Calculated properties

compound  case  functional  remark  quadrupole coupling C_Q of ¹⁷O [MHz]  field-gradient asymmetry η
amorphous InGaZnO4 generated with a cooling rate of 3 K/ps  O atom (bonded to 1 In and 2 Ga; 3.17 Å from the defect) at an O vacancy holding one H (charge -1; as H on metal; the missing O was bonded to 2 In and 1 Ga; nearest metals Ga at 1.7 Å, In at 1.8 Å, In at 2.2 Å, Ga at 3.3 Å and Zn at 3.5 Å)  r²SCAN  such values missed their lab check; a learned potential made the glass; it may ionize in a larger cell; metals trap two of the electrons, and in HSE06 such forms are almost never as stable as charge +1  5.60  0.21